Formula & Symmetry & Case & Method & Remark & Formation energy [eV] \\
\hline
Ag₉InGaBi & P3 & neutral vacant silver site (next to 8 Ag, 1 Bi, 1 Ga and 2 In), 36-atom simulation cell, with respect to the elemental phases & LDA & doubtful: it includes the strain energy of another functional's geometry & 0.84 \\
Hf₃Zr₂Se₁₀ & P-3m1 & neutral interstitial hydrogen, 45-atom simulation cell, with respect to the elemental phases & MACE-MPA-0+D3(BJ) (machine-learned potential) & - & 0.54 \\
AuAgZn2 & Fm-3m & neutral Zn vacancy, 32-atom cell, from the pure elements & PET-OMat-S (machine-learned potential) & - & 0.51 \\
InAlSb₂ & P-4m2 & neutral vacant aluminum site, 32-atom simulation cell, with respect to the elemental phases & GGA-PBE & - & 2.42 \\
Hf₂CO & R-3m & neutral vacant hafnium site, 28-atom simulation cell, with respect to the elemental phases & SevenNet-0 (machine-learned potential) & - & 1.73 \\
LaMnSi & P4/nmm & neutral vacant lanthanum site, 24-atom simulation cell, with respect to the elemental phases & GGA-PBEsol & - & 3.09 \\
In₄GaSc₃N₈ & P3m1 & neutral indium on the scandium site (site 2 of 3), 48-atom simulation cell, with respect to the elemental phases & GGA-PBEsol & - & 3.69 \\
indium monophosphide (InP) & - & neutral indium self-interstitial, supercell of 32 atoms, under phosphorus-rich conditions & GGA-PBEsol & - & 3.94 \\